First-principles data

SbGaF6 in R-3
functional: DFT-r2SCAN
remark: doubtful
hole effective mass (harmonic mean over directions): 2.157 m₀

SrBaNa2Sb2 in P-4m2
functional: r2SCAN+D3(BJ)
hole effective mass (harmonic mean over directions): 1.085 m₀

Lu2Ba3S6 in I4/mmm
functional: DFT-r2SCAN
hole effective mass (harmonic mean over directions): 0.703 m₀

MgGeO3 in P21/m
functional: r2SCAN+D3(BJ)
hole effective mass (harmonic mean over directions): 3.546 m₀

Rb3NaAuICl2 in Pm
functional: vdW-DF-cx
hole effective mass (harmonic mean over directions): 2.277 m₀

CaKClBr2 in Cmcm
functional: DFT-PBEsol
hole effective mass (harmonic mean over directions): 1.252 m₀
GH: 11.00 GPa
aggregate Young's modulus Y (VRH): 28.23 GPa
ν (Hill average): 0.283
longitudinal wave velocity of the polycrystalline aggregate: 3.444 km s⁻¹
isotropic aggregate VS: 1.895 km s⁻¹

TiBaAs2O8 in P-3m1
functional: MS0
hole effective mass (harmonic mean over directions): 1.845 m₀

FeNaO6Br in P312
functional: TASK
hole effective mass (harmonic mean over directions): 1.763 m₀
maximum spin magnetic moment on a single atom: 2.036 μ_B

Al2Cu2Te3S in C2
functional: DFT-PBEsol
hole effective mass (harmonic mean over directions): 0.287 m₀

B4NP2As in R3m
functional: MGGAC
hole effective mass (harmonic mean over directions): 0.308 m₀

PbMg2SiAs4 in I-4
functional: DFT-PBEsol
hole effective mass (harmonic mean over directions): 0.152 m₀
GH: 21.84 GPa
aggregate Young's modulus Y (VRH): 57.57 GPa
elastic stiffness constant C11: 74.48 GPa
elastic stiffness constant C12: 42.24 GPa

rosiaite-type CaSb2O6, ε_biax = -4.5% in the (0001) plane, all other strains zero
functional: DFT-PBEsol
remark: doubtful
hole effective mass (harmonic mean over directions): 2.334 m₀

CdYNS in R-3m
functional: r2SCAN+D3(BJ)
hole effective mass (harmonic mean over directions): 0.407 m₀

Ru4As6BiP in Cm
functional: LAK
remark: doubtful
hole effective mass (harmonic mean over directions): 0.299 m₀

Na2AcBiSe4 in P2/m
functional: DFT-PBEsol
hole effective mass (harmonic mean over directions): 0.479 m₀
GH: 19.94 GPa
aggregate Young's modulus Y (VRH): 50.24 GPa
ν (Hill average): 0.260
longitudinal wave velocity of the polycrystalline aggregate: 3.224 km s⁻¹

K2AcLaSe4 in P2/m
functional: SOGGA
hole effective mass (harmonic mean over directions): 0.574 m₀

Na4BrCl3 in Amm2
functional: DFT-PBEsol
remark: doubtful
hole effective mass (harmonic mean over directions): 2.535 m₀

CsMgCuSe2 in Cmme
functional: DFT-PBEsol
remark: doubtful
hole effective mass (harmonic mean over directions): 0.932 m₀

Rb3CsH4Se4 in P1
functional: DFT-r2SCAN
hole effective mass (harmonic mean over directions): 0.989 m₀
GH: 4.61 GPa
aggregate Young's modulus Y (VRH): 12.19 GPa
highest Γ-point phonon frequency of the simulation cell: 2367 cm-1
ΔE_mix vs. P-1 CsHSe and P-1 RbHSe: 4.478 meV per atom
ν (Hill average): 0.321

Ga2BaO4 in P6322
functional: DFT (LDA)
hole effective mass (harmonic mean over directions): 0.906 m₀

Nb2PbO6 in C2/m
functional: WC
hole effective mass (harmonic mean over directions): 0.735 m₀

AlInSc2N4 in R-3m
functional: DFT-PBEsol
hole effective mass (harmonic mean over directions): 0.627 m₀

NbTaPbO6 in Cm
functional: r2SCAN+rVV10
remark: doubtful
hole effective mass (harmonic mean over directions): 0.725 m₀

Mg3PBr3 in Pm
functional: DFT-r2SCAN
remark: doubtful
hole effective mass (harmonic mean over directions): 0.673 m₀

Al4Ag4S5O3 in P1
functional: DFT-PBEsol
hole effective mass (harmonic mean over directions): 1.179 m₀
GH: 17.67 GPa
aggregate Young's modulus Y (VRH): 48.42 GPa
highest Γ-point phonon frequency of the simulation cell: 834.6 cm-1
ΔE_mix vs. Pna21 AgAlO2 and Pna21 AgAlS2: 22.67 meV per atom
ν (Hill average): 0.370

ScYNa2Se4 in P2/m
functional: r2SCAN+D3(BJ)
hole effective mass (harmonic mean over directions): 0.439 m₀

In2Ge2ScGaS6 in C2
functional: DFT-r2SCAN
hole effective mass (harmonic mean over directions): 0.476 m₀

CaCsRbH4 in I4mm
functional: BLYP
hole effective mass (harmonic mean over directions): 1.317 m₀

SnGe2O6 in P-31m
functional: DFT-r2SCAN
remark: doubtful
hole effective mass (harmonic mean over directions): 2.435 m₀

AuRb2Cl in R-3m
functional: DFT-r2SCAN
hole effective mass (harmonic mean over directions): 2.828 m₀

Al4PAs3 in I-42m
functional: DFT-PBEsol
hole effective mass (harmonic mean over directions): 0.259 m₀
GH: 40.89 GPa
aggregate Young's modulus Y (VRH): 104.0 GPa
elastic stiffness constant C11: 112.6 GPa
elastic stiffness constant C12: 57.34 GPa

TlRhTiMg in F-43m
functional: DFT-PBEsol
hole effective mass (harmonic mean over directions): 0.858 m₀
GH: 20.31 GPa
aggregate Young's modulus Y (VRH): 57.86 GPa
elastic stiffness constant C11: 133.6 GPa
elastic stiffness constant C12: 124.9 GPa